Calculated properties

formula & space group & system & functional & result \\
\hline
BeBi$_2$K$_4$ & #166 & temperature: 300 & Boltzmann equation in r²SCAN+rVV10 & r²SCAN+rVV10 κ$_l$,avg at T = 300 K 0.93 W/m·K \\
AgKTe & #194 & - & r²SCAN+rVV10 & incompressibility 29 GPa \\